Calculations on L12 Ni3Si (constrained to the Ni3Ge lattice) with DFT-PBE yield a bulk modulus of 156 GPa.
Calculations on Ba2InTaO6 (P4/mmm) with WC yield an electron effective mass of 0.45 m_e.
With PBE+U, we obtain for Y4Ni3O10 (I4/mmm) a formation energy of -2.60 eV/atom.
With DFT-PBE, we obtain for yttrium aluminum nitride (Y2AlN3) (C2/m) a theoretical band gap of 0.68 eV.